Task: estimate the r2SCAN result for Zn3BeSe4 [I-42m].
Answer: Eb (hydrogenic donor) 28.2 meV, effective Bohr radius of a hydrogenic donor 28.1 Å and total (electronic + ionic) dielectric constant ε0 for screening of a point charge 9.1